When electrons in Bi2GeTe4 (space group R-3m) is calculated with r2SCAN + SOC (remark: The undoped crystal's own electrons and holes change the coefficient by 10 μV/K or more up to 10¹⁸ per cm³ at 300 K, up to 10¹⁹ at 600 K and up to 10²⁰ at 900 K, and the second set's often at heavier doping and lower temperature too. Those values, of which some even have their sign reversed, hang on the gap, and on giving electrons and holes the same relaxation time. r2SCAN usually makes a gap too narrow. HSE06 gives these bands a gap of 0.07 eV), the thermoelectric power (TEP) at 600 K with doping of 1e+18 per cubic centimetre is 59 μV/K, the thermoelectric power (TEP) at 600 K with doping of 1e+19 per cubic centimetre is -15 μV/K and the thermoelectric power (TEP) at 600 K with doping of 1e+20 per cubic centimetre is -103 μV/K.
When ScGeNbO₆ (space group P4₂nm, No. 102) is calculated with DFT (r2SCAN), the C11 is 284 GPa, the C12 is 179 GPa, the C13 is 146 GPa, the C33 is 481 GPa, the C44 is 98.1 GPa and the C66 is 213 GPa.
We ran DFT (r2SCAN) on BaSc2Sb2O (space group P4/mmm) and found that its plasma frequency along the a axis is 1.4 eV and its Drude plasma energy ħω_p in the c direction is 2.4 eV.
When ordered CdSnAs₀.₅P₁.₅ (space group C2, No. 5) is calculated with HSE06 + SOC, the intrinsic thermopower at 600 K is -574 μV/K and the intrinsic thermopower at 900 K is -363 μV/K.